Computed values

## Heusler PrAu2In
r2SCAN results
nearest-neighbour Au–In distance: 3.09 Å
nearest-neighbour Pr–Au distance: 3.09 Å

## Sc2MgHf2 in P-3m1, no. 164
r2SCAN results
shortest Hf–Hf distance: 3.09 Å
nearest-neighbour Sc–Hf distance: 3.16 Å
shortest Mg–Mg distance: 3.23 Å

## ZrIr2Si2 in I4/mmm
r2SCAN results
shortest Si–Si distance: 2.30 Å
nearest-neighbour Ir–Si distance: 2.38 Å
nearest-neighbour Zr–Si distance: 3.03 Å

## NaCo(SO4)2 in C2/m, no. 12
r²SCAN+U results
nearest-neighbour S–O distance: 1.44 Å
nearest-neighbour Co–O distance: 1.94 Å
nearest-neighbour Na–O distance: 2.37 Å

## RbPtUS3 in Cmcm
r2SCAN results
nearest-neighbour Pt–S distance: 2.39 Å
nearest-neighbour U–S distance: 2.70 Å
nearest-neighbour Rb–S distance: 3.38 Å

## MnRh2Ir in I4/mmm
r2SCAN results
nearest-neighbour Mn–Ir distance: 2.69 Å
shortest Rh–Rh distance: 2.69 Å

## Tb5Zr3Ni16As12 in P-62m, no. 189
r2SCAN results
nearest-neighbour Ni–As distance: 2.26 Å
nearest-neighbour Zr–As distance: 2.65 Å
nearest-neighbour Tb–As distance: 2.94 Å

## BaCa2 in Immm, no. 71
r2SCAN results
nearest-neighbour Ba–Ca distance: 4.06 Å

## Pd14CuAl in Amm2, no. 38
r2SCAN results
nearest-neighbour Pd–Al distance: 2.63 Å
nearest-neighbour Pd–Cu distance: 2.64 Å
shortest Pd–Pd distance: 2.71 Å

## Mn2Pd5Pt5 in C2/m
r2SCAN results
nearest-neighbour Pd–Pt distance: 2.73 Å
shortest Pt–Pt distance: 2.73 Å
nearest-neighbour Mn–Pd distance: 2.74 Å
nearest-neighbour Mn–Pt distance: 2.74 Å

## GdRuC2 in Cmcm, no. 63
r2SCAN results
shortest C–C distance: 1.37 Å
nearest-neighbour Ru–C distance: 2.14 Å
nearest-neighbour Gd–C distance: 2.58 Å

## Na2Mg3SnAs4 in Cm, no. 8
r²SCAN+rVV10 results
nearest-neighbour Mg–As distance: 2.54 Å
nearest-neighbour Sn–As distance: 2.60 Å
nearest-neighbour Na–As distance: 2.97 Å

## Rb2CO3 in P21/c, no. 14
r2SCAN results
nearest-neighbour C–O distance: 1.29 Å
nearest-neighbour Rb–O distance: 2.78 Å

## Rb2SmErS4 in P2/m, no. 10
r²SCAN+rVV10 results
nearest-neighbour Er–S distance: 2.74 Å
nearest-neighbour Sm–S distance: 2.80 Å
nearest-neighbour Rb–S distance: 3.28 Å

## Fr3Cl2F in P-3m1, no. 164
r²SCAN+rVV10 results
nearest-neighbour Fr–F distance: 3.12 Å
nearest-neighbour Fr–Cl distance: 3.49 Å

## SrRhAgGe in P4/nmm
r2SCAN results
nearest-neighbour Rh–Ge distance: 2.43 Å
shortest Ag–Ag distance: 2.89 Å
nearest-neighbour Sr–Ge distance: 3.24 Å

## Cu2InGa3 in P-4m2
r2SCAN results
nearest-neighbour Cu–Ga distance: 2.50 Å
nearest-neighbour Cu–In distance: 2.61 Å

## Pr4Ni7In8 in Cmmm, no. 65
r2SCAN results
shortest Ni–Ni distance: 2.39 Å
nearest-neighbour Ni–In distance: 2.48 Å
nearest-neighbour Pr–Ni distance: 2.84 Å

## C12H16O3S in P21
r²SCAN+rVV10 results
nearest-neighbour C–H distance: 1.08 Å
shortest C–C distance: 1.39 Å
nearest-neighbour C–O distance: 1.41 Å
nearest-neighbour O–S distance: 1.50 Å

## Cu2ZnO4 in P-1, no. 2
r2SCAN results
nearest-neighbour Cu–O distance: 1.80 Å
nearest-neighbour Zn–O distance: 1.95 Å

## CuMnS2 in P-4m2, no. 115
r2SCAN results
nearest-neighbour Cu–S distance: 2.27 Å
nearest-neighbour Mn–S distance: 2.34 Å

## Ca2PdAuAs2 in P-6m2, no. 187
r2SCAN results
nearest-neighbour Au–As distance: 2.48 Å
nearest-neighbour Pd–As distance: 2.48 Å
nearest-neighbour Ca–Pd distance: 3.17 Å

## RbPdPuTe3 in P21/m, no. 11
r²SCAN+rVV10 results
nearest-neighbour Pd–Te distance: 2.65 Å
nearest-neighbour Pu–Te distance: 3.04 Å
nearest-neighbour Rb–Te distance: 3.63 Å

## Cr3N2 in I4/mmm
r2SCAN results
nearest-neighbour Cr–N distance: 1.96 Å

## TlAg3S2 in Pbcn, no. 60
r2SCAN results
nearest-neighbour Ag–S distance: 2.42 Å
nearest-neighbour Tl–S distance: 3.10 Å

## TiNbF6 in I4/mmm, no. 139
r²SCAN+U results
nearest-neighbour Ti–F distance: 1.93 Å
nearest-neighbour Nb–F distance: 2.03 Å

## Rb2AgSnBr5 in Cmc21, no. 36
r²SCAN+rVV10 results
nearest-neighbour Ag–Br distance: 2.61 Å
nearest-neighbour Sn–Br distance: 2.96 Å
nearest-neighbour Rb–Br distance: 3.32 Å

## BaAu9Sb2 in R-3m, no. 166
r2SCAN results
nearest-neighbour Au–Sb distance: 2.69 Å
shortest Au–Au distance: 2.77 Å
nearest-neighbour Ba–Au distance: 3.49 Å

## Y2NiRhAl4 in Amm2
r2SCAN results
nearest-neighbour Ni–Al distance: 2.44 Å
nearest-neighbour Rh–Al distance: 2.54 Å
nearest-neighbour Y–Ni distance: 2.82 Å
nearest-neighbour Y–Rh distance: 2.82 Å

## K3LaTb2Se6 in C2/m, no. 12
r²SCAN+rVV10 results
nearest-neighbour Tb–Se distance: 2.90 Å
nearest-neighbour La–Se distance: 3.00 Å
nearest-neighbour K–Se distance: 3.23 Å

## CrCoP2 in Pmc21, no. 26
r2SCAN results
nearest-neighbour Co–P distance: 2.22 Å
nearest-neighbour Cr–P distance: 2.30 Å

## LaYCu2As4 in P4mm, no. 99
r2SCAN results
nearest-neighbour Cu–As distance: 2.48 Å
shortest As–As distance: 2.79 Å
nearest-neighbour Y–As distance: 2.98 Å
nearest-neighbour La–As distance: 3.06 Å